With hybrid DFT (HSE06), we obtain for substitutional B on the C site (next to 3 V and 3 Zr) in Zr3VIn2C2 (P3m1) (substituted fraction x = 1/8) (remark: doubtful: the cells may be in different spin or electronic states, so their differences needn't come from the stated change) a D(E) averaged from about 0.4 eV below to about 0.4 eV above EF of 0.251 states/eV per atom and a net magnetic moment of the simulation cell (spin only) of 2.198 μB.

With DFT (PBEsol), we obtain for BaPbHfZrO6 (Cm) a mean high-frequency relative permittivity of 5.448 and a directionally averaged long-wavelength refractive index of 2.334.

Calculations on an AuAsTe(001) slab (C2/m) (t_film = 6.6 Å) with hybrid DFT (HSE06) (remark: doubtful: it includes the strain energy of another functional's geometry) yield a surface energy of 0.03 J/m2.

With DFT (PBEsol), we obtain for Ba2SnTe3 (C2/c) a K0 of 32 GPa.